Calculated properties

Formula  Space group  System  Method  Result
trigonal La2O2Se  P-3m1, #164  uniaxially strained by +2.25% along [0001]  LDA  calculated minimum vertical band gap 2.415 eV
cubic intermetallic TaWMoIr  F-43m, #216  -  PBEsol  calculated energy band gap 0.00 eV